* diamond-cubic Ge in Fd-3m, C on Ge's site next to S on Ge's site, at the measured lattice, charge +1, spin 1/2, about C3v symmetry, nucleus: Ge with 4 Ge at 2.45 Å, 7.49 Å from the atom with the most spin, mean of 3 alike: HSE06 (remark: the isotropic part lacks core polarization) isotropic ⁷³Ge hyperfine constant -1.40 MHz, b(⁷³Ge) (hyperfine tensor with A∥ = a + 2b) -0.36 MHz
* rutile GeO<sub>2</sub> in P4<sub>2</sub>/mnm, No. 136, Hg atom occupying a Ge lattice site (Hg<sub>Ge</sub>), charge -1, spin 1/2, about D2h symmetry, nucleus: Ge with 6 O at 1.78 to 1.93 Å, 3.5 Å from the atom with the most spin, mean of 4 alike: HSE06 (remark: the isotropic part lacks core polarization) isotropic ⁷³Ge hyperfine constant 1.17 MHz, b(⁷³Ge) (hyperfine tensor with A∥ = a + 2b) -0.05 MHz
* zinc-blende Si<sub>0.5</sub>Ge<sub>0.5</sub> in F-43m, No. 216, Y atom occupying a Si lattice site (Y<sub>Si</sub>), an ordered alloy, charge 0, spin 1/2, about Cs symmetry, nucleus: Ge with 3 Si at 2.37 to 2.39 Å and 1 Y at 2.82 Å, part of the defect and with the most spin: PBEsol on HSE06 geometries (remark: sensitive to the k-mesh; rough, as it's sensitive to the k-mesh; the isotropic part lacks core polarization) isotropic ⁷³Ge hyperfine constant -46.1 MHz, b(⁷³Ge) (hyperfine tensor with A∥ = a + 2b) -7.95 MHz
* alpha-Al<sub>2</sub>O<sub>3</sub> in R-3c, No. 167, complex formed by a Ge atom occupying an Al lattice site and a Ca atom occupying an Al lattice site (Ge<sub>Al</sub>–Ca<sub>Al</sub>), charge -1, spin 1/2, about C3 symmetry, nucleus: Ge with 6 O at 2.02 to 2.05 Å, part of the defect and with the most spin: r2SCAN on HSE06 geometries (remark: this charge is never the stable one; the isotropic part lacks core polarization) isotropic ⁷³Ge hyperfine constant -1556 MHz, b(⁷³Ge) (hyperfine tensor with A∥ = a + 2b) -2.38 MHz